Calculated properties

We ran PBEsol+D3(BJ) on C8H20AsLiO4 [No. 15] (pressure: 3 GPa) and found that its magnetic moment per atom is 0.1 μB/atom.
When MoTlO4 [No. 65] is calculated with GGA-PBEsol, the magnetic moment per atom is 0.1 μB/atom.
When Fe3Pt2 [No. 164] is calculated with LDA, the magnetic moment per atom is 1.9 μB/atom.
When ZrMnPt2 [No. 123] (cell parameters taken from ZrMnRh2) is calculated with GGA-PBEsol, the magnetic moment per atom is 0.0 μB/atom.
We ran LDA on CaCrRh2 [No. 123] (pressure: 6 GPa) and found that its magnetic moment per atom is 0.0 μB/atom.
We ran HISS on DyAgCu4 [F-43m] (on the lattice of UAgCu4) (remark: doubtful: the run may have ended in a false, metastable or unconverged electronic or spin state) and found that its magnetic moment per atom is 0.8 μB/atom. In the lab, unstrained DyAgCu4 (AuBe5 type, F-43m) shows a saturation moment per atom of 1.47 μB (polycrystal, 4.2 K, extrapolated to infinite field, Faraday magnetization).
When half-Heusler NiMnSb (biaxial ε∥ = +1.5%, (001) plane) is calculated with GGA-PBEsol, the magnetic moment per atom is 1.3 μB/atom. Measurements on unstrained NiMnSb (C1b, F-43m) find a saturation moment per atom of 1.3 μB.
We ran OFR2 on orthorhombic CuGeO3 (shear strain of +4.5% between the [001] and [100] directions) (remark: doubtful: the run may have ended in a false, metastable or unconverged electronic or spin state) and found that its magnetic moment per atom is 0.0 μB/atom.
When UGeSe [I4/mmm] (+1% uniaxial strain along [001]) is calculated with HSE06, the magnetic moment per atom is 0.7 μB/atom.
When RuI3 [No. 12] is calculated with PBEsol+SOC, the magnetic moment per atom is 0.0 μB/atom.
We ran GGA-PBEsol on Ir2Co3AgNi2Al8 [No. 38] (cell parameters taken from Ir2AgPt3Ni2Al8) and found that its magnetic moment per atom is 0.0 μB/atom.
When A-site-ordered perovskite SrCu3Sn4O12 is calculated with B3PW91, the magnetic moment per atom is 0.1 μB/atom.
We ran GGA-PBEsol on KFeHf2O6 [No. 38] (remark: not the ground state) and found that its magnetic moment per atom is 0.5 μB/atom.
We ran GGA-PBEsol on CrIr3 [No. 221] and found that its magnetic moment per atom is 0.3 μB/atom.
We ran MS-B86bl on Ti4CoCu8Al3 [P4/mmm] and found that its magnetic moment per atom is 0.3 μB/atom.
We ran MS-PBEl on HoPo [No. 139] (+3% biaxial strain in (001), no Poisson relaxation) and found that its magnetic moment per atom is 0.0 μB/atom.
When Fe2CoCuB4 [Imm2] is calculated with r²SCAN, the magnetic moment per atom is 0.3 μB/atom.
We ran PBEsol+SOC on Tl3MnCl5 [No. 140] and found that its magnetic moment per atom is 0.6 μB/atom.
When MnCo4MgAl2 [No. 47] is calculated with r²SCAN (remark: doubtful), the magnetic moment per atom is 0.5 μB/atom.
When MnRhCoSi [F-43m] (-2% biaxial strain in the (001) plane) is calculated with HSE12, the magnetic moment per atom is 1.3 μB/atom.
We ran LDA on CrCo3 [Pmmn] and found that its magnetic moment per atom is 0.2 μB/atom.
We ran GGA-PBEsol on MgTaCo6 [P4/mmm] and found that its magnetic moment per atom is 0.8 μB/atom.
We ran optB88-vdW on MnSn2 [No. 140] (biaxial ε∥ = -1.2%, (110) plane) and found that its magnetic moment per atom is 0.8 μB/atom.
We ran HISS on FeCoF6 [No. 148] and found that its magnetic moment per atom is 0.1 μB/atom.